Mo(110), with half a layer of O in threefold hollows (2×1), then modified (added F: 7.2 per nm²), recoil ejection of F from the surface, fluorine at a depth of 0.02 Å from the slab's highest atom, attached through 3 F–Mo bonds, recoiling perpendicularly outward, 0 K, 1.12 nm² cell | PBEsol on r2SCAN geometries (remark: the same calculation in r2SCAN missed its lab check on differences between elements' cohesive energies) | unrelaxed binding energy of F (cost of removal as a neutral atom, all atoms fixed): 5.16 eV
fluorinated bixbyite In2O3(111), with 10.1 F per nm², recoil ejection of O from the surface, oxygen at a depth of 2.36 Å from the slab's highest atom, attached through 4 O–In bonds, recoiling perpendicularly outward, 0 K, 1.78 nm² cell | r2SCAN+rVV10 on r2SCAN geometries (remark: not checked against measurements) | unrelaxed binding energy of O (cost of removal as a neutral atom, all atoms fixed): 6.97 eV
H-capped Si(111) (one H per first-layer Si) functionalized with 7.8 Br per nm² by displacement of H, recoil ejection of SiBr from the surface, whole SiBr group kicked along the outward surface normal, 3 Si–Si bonds to the surface, group's Si atom 2.23 Å below the topmost atom, 1.15 nm² cell, 0 K | r²SCAN (remark: this method missed its lab check on differences between elements' cohesive energies) | energy cost of removing a neutral SiBr group with both fragment and surface held rigid: 6.06 eV
initially clean Al(100) with 6.3 O atoms added per nm², recoil ejection of O from the surface, topmost O, bonded to 3 Al atoms of the slab, initial velocity along the outward normal, 1.27 nm² supercell, T = 0 K | RPBE on r2SCAN geometries (remark: the same calculation in r2SCAN missed its lab check on differences between elements' cohesive energies) | unrelaxed binding energy of O (cost of removal as a neutral atom, all atoms fixed): 8.06 eV